Simulation summary

silanol-terminated alpha-quartz SiO₂(0001) (9.7 OH nm⁻², all geminal), ordered monolayer of the silanetriol C11H24O3Si (O-H* + R-Si(OH)3 → O-Si(OH)2R* + H2O, R = undec-10-enyl), 4.87 molecules per nm², 1 per cell by r²SCAN+rVV10 on rev-vdW-DF2 geometries (remark: this kind of calculation missed its lab check; such changes were mostly too negative; the silanes aren't cross-linked; includes a rearrangement of the surface) => change in work function on coating (the step in the vacuum level, with no band bending) -1.00 eV
an isolated pair of neutral F and Sb atoms, lowest electronic state found, head-on collision, by centre-of-mass energy by scalar-relativistic CCSD(T) (remark: not checked against measurements) => distance of closest approach (at 1000 eV) 0.4859 Å, distance of closest approach (at 3000 eV) 0.3173 Å
decomposition of surface-bound SiBr₃ to surface-bound SiBr₂ and bromine adatom on Mo(111) by harmonic transition-state theory on r²SCAN+rVV10//rev-vdW-DF2 (remark: the same calculation in rev-vdW-DF2 missed its lab check on barriers) => log10 of the forward rate constant in s⁻¹ (200 °C) 10.7, log10 of the forward rate constant in s⁻¹ (300 °C) 11.0, log10 of the forward rate constant in s⁻¹ (400 °C) 11.3, log10 of the backward rate constant in s⁻¹ (300 °C, per site at unit coverages) 1.2
OH-terminated amorphous InGaZnO₄ (6.9 OH nm⁻²), surface In atom (bonded to 4 O, and to 2 F of the adsorbate; 1.3 Å below the adsorbate-free surface's top heavy atom) beside intact adsorbed WF6, coverage 0.86 per nm² by HSE06 ΔSCF on r²SCAN+rVV10 geometries (remark: its lab check passed, but had no case like this; one small patch, and a learned potential made the glass; the surface is metastable, as it has a lower form; its calibration, in a metal, may not carry over; a bond of the surface opens) => core-level In 3d5/2 binding energy (from the vacuum level of the adsorbate-free surface, calibrated to one measured line) 449.90 eV
vacuum-separated HfO₂ (111) slab containing 5 cation planes and constructed from the nonpolar orthorhombic structure (space group Pbcn), indexed on a 4.9 × 5.7 × 5.2 Å cell, with 2 × (O replaced by 2 F) on each face per 48 Å² cell by r²SCAN+rVV10 (remark: not checked against measurements) => mean bond length in cation layer 1 (counted from the surface, mean of both faces) 2.043 Å, mean bond length in cation layer 2 (counted from the surface, mean of both faces) 2.081 Å, mean bond length in cation layer 3 (counted from the surface, mean of both faces) 2.080 Å
the reaction Ir(acac)(CO)2(g) + 1/2 chd(g) → Ir(s) + Hacac(g) + 1/2 C6H6(g) + 2 CO(g), Hacac: acetylacetone (enol), acac: acetylacetonate, chd: 1,3-cyclohexadiene by r²SCAN+rVV10//rev-vdW-DF2 (remark: this method missed its lab check, putting depositions too far uphill) => electronic reaction energy 1.10 eV, reaction free energy with each gas at 1 bar (200 °C) -0.46 eV, reaction free energy with each gas at 1 bar (300 °C) -0.75 eV, reaction free energy with each gas at 1 bar (400 °C) -1.03 eV
H₂O + GeH₂(SiH₃)₂ → GeH₂(OH)(SiH₃) + SiH₄ (in water), undissociated molecules at 1 mol/L in pure water, no explicit solvent by ωB97M-V/C-PCM//B3LYP-D4 (remark: checked against only a few measurements) => Gibbs energy of reaction at 25 °C -3.7 kJ/mol
amorphous Si₃N₄ with 4.3×10¹⁴ cm⁻² NH₂ and 4.3×10¹⁴ cm⁻² NH, reaction Ru(tmm)(CO)3 → Ru(tmm)(CO)2* + CO (Ru(tmm)(CO)3 = tricarbonyl(trimethylenemethane)ruthenium) at a full inhibitor layer of HCOOH (bound by HCOOH + NH2* → CHO2* + NH3; 4.3 per nm²), less one molecule per cell,, 1.16 nm² cell by r²SCAN+rVV10 (remark: an unconfirmed saddle; one patch of a glass that a learned potential made; the slab has a lower form) => reacting Ru-N distance at the transition state 2.84 Å, reacting Ru-C distance at the transition state 2.71 Å